DFT results

Calculations on Na$_4$IrO$_4$ [I4/m] with HSE06 yield a calculated energy band gap of 2.39 eV.
With r²SCAN, we obtain for Lu$_2$CH$_2$ [P-3m1] a {0001} Wulff area fraction of 40.2 %.
With r²SCAN, we obtain for the (12-31) surface of NaSr2Ta3O9 [P-3m1] a γ$_{surf}$ of 1.37 J m-2.
Calculations on NaGeSiN$_3$ [Cm] with HSE06+D3 yield a formation energy from the elements of -0.80 eV per atom.
With HSE06, we obtain for Mg$_3$ZnSe$_4$ [P-43m] a magnetic moment per atom of 0.00 μB/atom.
With r²SCAN, we obtain for a neutral Al vacancy in Al5Sb3Te3 [Pmm2] (Al-rich) an energy of formation of 2.27 eV.
Calculations on the (10-11) surface of Mo2Fe3Si [P63/mmc] with r²SCAN yield a γ$_{surf}$ of 2.93 J m-2.
With r²SCAN, we obtain for Cd$_2$ZnO$_3$ [Imm2] a volume of 14.6 Å³/atom.